formula & symmetry & functional & average volume per atom [Å³ per atom] \\
\hline
SrCaP4 & C2 & DFT-r2SCAN & 22.5 \\